DFT results

Compound	Space group	Case	Theory	Result
cubic spinel zinc gallate	-	-1.5% uniaxial strain along [111]	r2SCAN+D3(BJ)-ATM	strain energy Es 2.156 meV atom⁻¹; uniaxial stress (tension positive) -4.461 GPa
Ag2LuBiTe4 (silver lutetium bismuth telluride)	#10	-	HLE16	hole conductivity effective mass (directional harmonic mean) 0.270 m_0